compound	space group	case	lab value	method	computed E_gap [eV]
CuAu2Ag6Sn3	C2/m	-	-	SOGGA	0.00
BaHBrCl	Pm	-	-	DD-r2SCANH	7.87
SiGe	Amm2	+3% shear strain between [100] and [001]	Si0.5Ge0.5 (alloy, amorphous): optical gap 1.43 eV (film, hydrogenated a-Si,Ge:H, about 50 at.% Ge, magnetron sputtered, Tauc plot)	PBEsol	0.19
MnCoP4	P2/m	-	-	r2SCAN+rVV10	0.00
YPbO2Cl	I4mm	-	-	DD-r2SCANH	5.14
indium vanadate-I	-	-	-	r2SCAN0	5.81
lanthanum indate	P63/mmc	at 8 GPa	-	r²SCAN	2.89
Li4CuNBrCl	Imm2	-	-	PBEsol	1.08
Hg6S2TeSe3	P1	-	-	r²SCAN	0.00
aluminum monoxycarbide	R-3m	+0.75% biaxial strain in the (10-10) plane	-	TASK	2.11
MoAgZn2	P4/mmm	-	-	WC	0.00
PtPd3Mn4	I4/mmm	-2.4% uniaxial strain along [100]	-	HSE06	0.00